Calculations on Li11Mg6Al15As4Se8S20 (P-42m) with HSE yield a calculated band gap of 3.66 eV.
Calculations on the (10-11) surface of Y7Ga16Bi (P6/mmm) (alternative termination) with r²SCAN yield a surface energy of 1.01 J/m^2.
Calculations on Bi4Ga2O9 (P21/c) (carriers: electrons) with HSE06 with spin-orbit coupling where it matters, at 300 K yield an electron density-of-states effective mass (HSE06) of 2.25 m_e.
With r²SCANh, we obtain for KBa3CuTe4 (R3m) a magnetization M of 0.00 μB/atom.